monoclinic Ge$_2$BiSe$_3$ (space group #12) by r2SCAN+rVV10 -> electron effective mass 0.26 m_e
triclinic C$_6$H$_8$B$_2$O$_4$ (space group #2) by HSE06+D3(BJ) -> electron effective mass 1.56 m_e
rhombohedral C$_4$Cl$_3$CoO$_4$Pb (space group #146), on the lattice of C4Cl3CoO4Ge by r2SCAN+D3(BJ) -> electron effective mass 2.07 m_e
F (space group R-3m) by HSE06+D3 (remark: doubtful: two programs disagree under rVV10) -> electron effective mass 1.62 m_e
orthorhombic MgGa$_2$Te$_4$ (space group #40) by DFT (PBEsol) (remark: doubtful: the gap is so narrow that the bands may be inverted) -> electron effective mass 0.10 m_e
cubic Cs2KYBr6 (space group Fm-3m), +3.6% biaxial strain in the (001) plane, other dimensions held by DFT (PBEsol) -> electron effective mass 0.37 m_e
trigonal MgHgBeS$_3$ (space group #156) by DFT (PBEsol) -> electron effective mass 0.19 m_e
Na3TaSe3Te (space group Cmc21) by r2SCAN meta-GGA -> electron effective mass 1.10 m_e
trigonal SnGeSi$_2$O$_8$ (space group #143) by DFT (PBEsol) -> electron effective mass 0.64 m_e
triclinic MgHgZn$_2$Te$_2$Se$_2$ (space group #1) by HSE06 hybrid DFT -> electron effective mass 0.12 m_e
monoclinic Sr$_2$TeSeV$_4$O$_{16}$ (space group #12), +1.5% uniaxial strain along [100], other dimensions held by r2SCAN meta-GGA -> electron effective mass 1.12 m_e
langasite-type Sr$_3$Al$_3$Si$_2$NbO$_{14}$ by DFT (PBEsol) (remark: doubtful) -> electron effective mass 2.24 m_e
SrPb2SnTe3S (space group Pm) by r2SCAN meta-GGA -> electron effective mass 0.34 m_e
monoclinic C$_5$H$_4$N$_2$O$_2$ (space group #11), at 2 GPa by DFT-LDA (remark: doubtful) -> electron effective mass 3.05 m_e
monoclinic Sc$_2$GeO$_5$ (space group #15) by r2SCAN+rVV10 -> electron effective mass 0.81 m_e
cubic perovskite BaSiO3 (space group Pm-3m) by MS2 -> electron effective mass 0.22 m_e
monoclinic ZrO2 (space group P21/c), +2.25% shear strain between [100] and [010] by mBJ -> electron effective mass 1.84 m_e
KNaSr2Cl6 (space group R3), -0.8% biaxial strain in the (10-10) plane by HSE06 hybrid DFT -> electron effective mass 0.44 m_e
GaAlP2 (space group R3m), on the lattice of GaAlAs2 by optB88-vdW -> electron effective mass 0.11 m_e
monoclinic C$_6$H$_6$ClN (space group #11) by rVV10 -> electron effective mass 3.72 m_e
tetragonal Zr$_2$N$_2$O (space group #139), +2% biaxial strain in the (100) plane by SCAN+rVV10 (remark: doubtful) -> electron effective mass 0.39 m_e
monoclinic K$_2$PdMg$_2$Cl$_8$ (space group #12) by r2SCAN meta-GGA (remark: doubtful) -> electron effective mass 3.65 m_e
monoclinic Y$_4$Ag$_4$Se$_3$STe$_4$ (space group #6) by DFT (PBEsol) (remark: doubtful) -> electron effective mass 0.63 m_e
orthorhombic Mg$_4$SSe$_2$Te (space group #21), C222 order by HLE17 -> electron effective mass 0.26 m_e
cubic perovskite KMnCl$_3$, at 1 GPa by r2SCAN meta-GGA (remark: doubtful) -> electron effective mass 2.90 m_e
Cu2CoI4 (space group Fmm2) by DFT (PBEsol) (remark: doubtful: the gap is so narrow that the bands may be inverted) -> electron effective mass 1.30 m_e
orthorhombic Cl (space group #61), at 6 GPa by r2SCAN-L -> electron effective mass 1.07 m_e
tetragonal MgNa$_2$SnS$_4$ (space group #111), on the lattice of MgAg2SnS4 by DFT-LDA -> electron effective mass 0.28 m_e
C4H16B5NO11 (space group P1) by PBEsol+D3 -> electron effective mass 0.73 m_e
NaSbTe2 (space group R3m) by r2SCAN meta-GGA -> electron effective mass 0.16 m_e
B1 ZnO, -0.5% uniaxial strain along [111] by mBJ -> electron effective mass 0.30 m_e [measured: unstrained ZnO (P63mc): electron mass 0.24 m_e (298 K)]
hexagonal KErS$_2$ (space group #194) by HSE03 -> electron effective mass 0.55 m_e